Compound & Symmetry & System & Theory & Remark & Work function [eV] \\
\hline
CuPd$_2$Ta(110) surface & P4/mmm, No. 123 & 8.0 Å film & PBEsol & - & 4.63 \\
Al$_3$ZnRu$_2$(101) surface & P4/mmm, No. 123 & 5.8 Å film & HSE06 & - & 3.92 \\
InPdBa(010) surface & C2/m, No. 12 & 9.5 Å film & r²SCAN+SOC & - & 3.08 \\
GaPdRuHf(100) surface & I-4m2, No. 119 & 8.4 Å film & r2SCAN & - & 4.16 \\
ThN & - & slab cut parallel to the (001) plane, about 13 Å thick, with Sc for the outermost Th & PBEsol & - & 2.90 \\
InCuPd$_2$(100) surface & I4/mmm, No. 139 & 10.1 Å film & HSE06 & doubtful & 4.39 \\
AlMn & - & slab cut parallel to the (100) plane, about 8 Å thick (on the ordered crystal's own axes), with Sn for the outermost Al & PBEsol & - & 4.28 \\
NiPd$_2$Te$_2$(110) surface & Ibam, No. 72 & 10.9 Å film & r2SCAN & - & 4.57 \\
Ni$_2$PtRh(100) surface & I-4m2, No. 119 & 3.6 Å film & r2SCAN & - & 5.05 \\
LaAu2Zn2 & I4/mmm & (100) surface, 8.2 Å film & PBEsol & - & 3.78 \\
Mo$_3$Ta$_2$S$_{10}$ & - & neutral antisite S on the Mo sublattice (site 3 of 3) in a sheet, 30-atom cell & r²SCAN+D3(BJ)-ATM & - & 5.86 \\
Rh$_7$Cr$_3$(110) surface & C2/m, No. 12 & 14.4 Å film & r2SCAN & not the ground state; doubtful & 4.62 \\
PoSbBr & P3m1, No. 156 & two-dimensional crystal, 4 layers & LDA & doubtful & 6.70 \\
ordered CdS$_{0.5}$Se$_{0.5}$(110) surface & I4$_1$/amd, No. 141 & 5.9 Å film & PBEsol & - & 5.03 \\
CaMg5Sn6 & - & (010) film, about 14 Å thick ({110} on the underlying tetragonal axes), with Zn for the outermost Mg & HSE03 & - & 4.13 \\
MoW$_2$Nb(010) surface & Immm, No. 71 & 9.0 Å film & r2SCAN & - & 4.59 \\
CuNiO2 & C2/m & (100) surface, 7.2 Å film & PBEsol & - & 4.89 \\
Ca4La2As3O2 & I4/mmm & (101) surface, 8.9 Å film & r2SCAN & - & 2.36 \\
AuRhNb(110) surface & I4mm, No. 107 & 11.9 Å film & HSE06 & - & 4.92 \\
Ni$_2$Sc$_2$Si(100) surface & Immm, No. 71 & 3.9 Å film & SOGGA & - & 3.76 \\
Al$_4$RhIr$_3$(100) surface & I4/mmm, No. 139 & 10.6 Å film & r²SCAN+SOC & - & 5.07 \\
HgCs$_2$F$_6$(110) surface & Fm-3m, No. 225 & 12.8 Å film & PBEsol & - & 7.23 \\
Al$_2$Ni$_2$PtCo(110) surface & P4mm, No. 99 & 4.0 Å film & PBEsol+SOC & - & 4.86 \\
In$_2$CuLa(110) surface & Cmcm, No. 63 & 8.3 Å film & r²SCAN+SOC & - & 4.11 \\
AuSr$_2$N(11-20) surface & R-3m, No. 166 & 5.7 Å film & PBEsol & - & 2.81 \\
HfTaSe2Te2 & P2/m & sheet, 1 layer & rVV10 & - & 4.68 \\
IrZr$_2$P(010) surface & P2$_1$/m, No. 11 & 3.8 Å film & PBEsol & - & 3.78 \\
AgCo$_2$Ir(11-20) surface & R-3m, No. 166 & 4.0 Å film & PBEsol & - & 4.59 \\
Zr$_4$N$_5$(001) surface & C2/m, No. 12 & 20.4 Å film & rMS-RPBEl & - & 3.17 \\
CoSeBr & Pmmn, No. 59 & two-dimensional crystal, 1 layer & r2SCAN & - & 6.04 \\
AlAgPdHf(110) surface & F-43m, No. 216 & 6.8 Å film & PBEsol & - & 4.29 \\
CoPt2Cu2 & R3m & (11-20) surface, 5.3 Å film & PBEsol & - & 4.89 \\